First-principles data

Within r²SCAN, monoclinic La2O(CN2)2 (C2/c) is found to have a heat of formation of -1.47 eV atom⁻¹. Within r²SCAN, monoclinic ordered CuAlTe1.5S0.5 (C2) is found to have a heat of formation of -0.53 eV atom⁻¹. Within HSEsol, trigonal LaTiSbO6 (P312) is found to have a heat of formation of -2.78 eV atom⁻¹. Within r²SCAN, monoclinic Ti(SeO3)2 (P2_1/c) is found to have a heat of formation of -1.63 eV atom⁻¹. triclinic ordered Ag2CuPSe0.125S3.875 (P1) was studied in r2SCANh, where its heat of formation equals -0.33 eV atom⁻¹. Within HSE, SrAuP (P63/mmc) is found to have a heat of formation of -0.98 eV atom⁻¹. tetragonal Zn2SiS4 (I-42m) was studied in r2SCAN+rVV10, where its heat of formation equals -0.88 eV atom⁻¹. monoclinic Ba2GaGeN (P2_1/m) was studied in r²SCAN, where its heat of formation equals -0.76 eV atom⁻¹. Sc16OsW15N48 (P1) was studied in r²SCAN, where its heat of formation equals -1.06 eV atom⁻¹. Within HSE, triclinic BiMnO(AsO4) (P-1) is found to have a heat of formation of -1.51 eV atom⁻¹. rhombohedral MnFe8 (R-3) was studied in r²SCAN, where its heat of formation equals 0.05 eV atom⁻¹. Within r²SCAN, triclinic AuSc3O6 (P-1) is found to have a heat of formation of -2.92 eV atom⁻¹. Within r²SCAN, SrAl2Ge2O8 (C2/c) is found to have a heat of formation of -2.67 eV atom⁻¹. Within r²SCAN, monoclinic SrCu2Sn2 (C2/m) is found to have a heat of formation of -0.38 eV atom⁻¹. cubic Er2MgTe4 (Fd-3m) was studied in r2SCAN+rVV10, where its heat of formation equals -1.46 eV atom⁻¹. Ag4ZrTe4 (P2/m) was studied in r2SCAN+rVV10, where its heat of formation equals -0.32 eV atom⁻¹. Within HSE06+D3, tetragonal Li2BaSiTe4 (I-42m) is found to have a heat of formation of -1.04 eV atom⁻¹. Within r2SCAN+rVV10, triclinic Ag3TeS (P-1) is found to have a heat of formation of -0.03 eV atom⁻¹. trigonal La4Te2I3 (P-3m1) was studied in r2SCAN+rVV10, where its heat of formation equals -1.63 eV atom⁻¹. monoclinic Ag8Zn2Ga (C2/m) was studied in r²SCAN, where its heat of formation equals -0.01 eV atom⁻¹. triclinic Sc15W16SbN48 (P1) (non-spin-polarized) was studied in r2SCANh, where its heat of formation equals -1.01 eV atom⁻¹. Hf6Co7Al16 (Fm-3m) was studied in r2SCAN+rVV10, where its heat of formation equals -0.53 eV atom⁻¹. Sb2TeS2 (Pnma) was studied in r2SCAN+rVV10, where its heat of formation equals -0.23 eV atom⁻¹. cubic ThRh3C (Pm-3m) was studied in r2SCAN+rVV10, where its heat of formation equals -0.44 eV atom⁻¹. Within r2SCAN+rVV10, orthorhombic K2NdBr5 (Pnma) is found to have a heat of formation of -2.13 eV atom⁻¹. Within r²SCAN, triclinic NiV2O6 (P-1) is found to have a heat of formation of -2.24 eV atom⁻¹. Hf2CuP (P21/m) was studied in r²SCAN, where its heat of formation equals -0.86 eV atom⁻¹. Within r²SCAN, orthorhombic Rb2Sn3O7 (Pnma) is found to have a heat of formation of -1.85 eV atom⁻¹. Within r²SCAN, CdAs2 (I4122) is found to have a heat of formation of -0.15 eV atom⁻¹. In experiments on CdAs2 (I4122), the formation enthalpy is -17.5 kJ/mol, or -0.0605 eV/atom (tetragonal, 298 K). trigonal ordered MoTe1.5Se0.5 (P3m1) was studied in rev-vdW-DF2, where its heat of formation equals -0.34 eV atom⁻¹. Within r2SCAN+rVV10, monoclinic AgW2SbO8 (C2/m) is found to have a heat of formation of -1.88 eV atom⁻¹. monoclinic LaP7 (P2_1/c) was studied in r2SCAN+rVV10, where its heat of formation equals -0.54 eV atom⁻¹.